Computed values

At the r2SCAN+U level, Rb2NaVF6 (space group R-3m) shows a mean Bader charge (Rb) of 0.91 e, a mean Bader charge (Na) of 0.91 e, a mean Bader charge (V) of 2.11 e and a mean Bader charge (F) of -0.80 e.
According to r2SCAN+rVV10, Pt5Bi8I3 (space group C2/m) has a mean Bader charge (Pt) of -0.79 e, a mean Bader charge (Bi) of 0.70 e and a mean Bader charge (I) of -0.54 e.
At the DFT (r2SCAN) level, Ag3VO4 (space group Pmn21) shows a mean Bader charge (Ag) of 0.67 e, a mean Bader charge (V) of 2.21 e and a mean Bader charge (O) of -1.06 e.
At the DFT (r2SCAN) level, FeRh2Pt9 (space group P4/mmm) shows a mean Bader charge (Fe) of 1.06 e, a mean Bader charge (Rh) of 0.25 e and a mean Bader charge (Pt) of -0.17 e.